Computed values

ordered Sc₀.₅Ga₀.₂₅Al₀.₂₅N (I4̄, no. 82), uniaxial strain ε = -3% along [110] | PBEsol | static permittivity 11.6
Zn3InAlSe6 (R3) | PBEsol (remark: doubtful) | static permittivity 10.5
In2CrO6 (I-42m) | PBEsol | static permittivity 13.3
SrAg₂Te₂ (I4/mmm, no. 139) | PBEsol (remark: doubtful) | static permittivity 25.4
SrHfS3 (I4/mcm) | PBEsol (remark: doubtful) | static permittivity 60.3
NaMgAsO₄ (I4̄, no. 82) | PBEsol | static permittivity 5.1
BAl₃P₂As₂ (Cmm2, no. 35) | PBEsol (remark: doubtful) | static permittivity 12.1
C₆H₈In₂O₄ (P1̄, no. 2) | r2SCAN+D3(BJ) | static permittivity 5.3
NaF₂H (R3̄m, no. 166) | PBEsol | static permittivity 4.5
LuSbO₃ (R3m, no. 160) | r²SCAN | static permittivity 8.3
Rb2UO4 (Cmmm) | r²SCAN | static permittivity 7.1
zinc blende MgTe, ε_biax = +1% in the (110) plane | PBEsol | static permittivity 8.0 [lab value: unstrained MgTe (β, wurtzite, P63mc): static permittivity = 6.1]
ordered ScSb₂O₄Br₀.₅Cl₀.₅ (I4/mmm, no. 139) | PBEsol | static permittivity 32.5
Cs2NaYbF6 (Fm-3m) | PBEsol | static permittivity 8.3
GaAl2PAs2 (Imm2) | PBEsol | static permittivity 12.2
BeZn₆Se₇ (R3m, no. 160) | PBEsol | static permittivity 10.0
Ca₃Al₂O₆ (I4/mmm, no. 139) | PBEsol | static permittivity 18.0 [lab value: Ca3Al2O6 (Pa-3): static permittivity = 14.5 (ceramic, microwave frequency, sintered at 1425 C)]
K₂CdTiO₄ (I4̄, no. 82) | PBEsol | static permittivity 10.4
BaCuTeF (P4/nmm, no. 129), cell parameters taken from BaCuSeF | PBEsol (remark: doubtful) | static permittivity 12.4
4H-GeC | PBEsol | static permittivity 11.0
Si₂H₈NO₂P (P2₁/c, no. 14) | r2SCAN+D3(BJ)-ATM | static permittivity 4.9
ordered Hf₀.₇₅Zr₀.₂₅O₂ (P4̄2m, no. 111) | r²SCAN | static permittivity 93.8
Mg₂Sc₂O₅ (P6₃/mmc, no. 194) | PBEsol | static permittivity 16.3
MgCN₂ (I4̄2d, no. 122) | PBEsol | static permittivity 5.8
ordered CdHf₀.₅Zr₀.₅N₂ (P2/m, no. 10) | r²SCAN | static permittivity 71.5
Na₂H₄ScO₄Cl (P4/nmm, no. 129) | PBEsol | static permittivity 7.4
ordered Cd₀.₈Zn₀.₂S (I4̄m2, no. 119) | PBEsol (remark: doubtful) | static permittivity 9.8
RbLiSe (P4/nmm, no. 129), +2.4% axial strain along [100] at fixed cross-section | PBEsol | static permittivity 8.9
Zr₂Pt₂GaBi (I4̄2d, no. 122) | PBEsol (remark: doubtful) | static permittivity 23.5
BaMg2Si2O7 (C2/c), +2% uniaxial strain along [100] | PBEsol | static permittivity 10.4
B₂PAs (R3m, no. 160), ε_biax = -2.4% in the (101̄0) plane | PBEsol | static permittivity 9.8
La₆UO₁₂ (R3̄, no. 148), ε_biax = +1.5% in the (0001) plane | PBEsol | static permittivity 19.1